Simulation summary

DFT-PBEsol run on Fe2Ga3 [#164] finished: B0 = 123 GPa